Simulation summary

Task: estimate the HSE06 result for Al<sub>5</sub>P<sub>3</sub>O<sub>3</sub> (space group Pmm2) (remark: without LO-TO splitting).
Answer: highest Γ-point phonon frequency 1087 cm⁻¹

Task: estimate the GFN1-xTB (tight binding) result for In<sub>5</sub>P<sub>4</sub>Sb (space group Cm) (remark: without LO-TO splitting).
Answer: highest Γ-point phonon frequency 342 cm⁻¹

Q: What does MACE-MPA-0 (machine-learned potential) give for Ba<sub>2</sub>ScO<sub>3</sub>Cl (space group P4/nmm) (remark: without LO-TO splitting)?
A: The highest Γ-point phonon frequency is 598 cm⁻¹.

Measurements on unstrained NbC (Fm-3m) find a zone-centre TO phonon of 17 THz (zone-centre optical mode, TO and LO not distinguished).
Q: What does BEEF-vdW give for rock-salt niobium(IV) carbide (space group Fm-3m) (+2.25% uniaxial strain along [111], other dimensions held) (remark: without LO-TO splitting)?
A: The highest Γ-point phonon frequency is 489 cm⁻¹.